Task: estimate the r2SCAN result for the (110) face of Cu₂B₂Se₃S (Pmn2₁).
Answer: surface energy γ 0.3 J m⁻²

Q: What does r2SCAN give for Nb₃C₂N (P3̄m1)?
A: The atomic volume is 11 Å3/atom.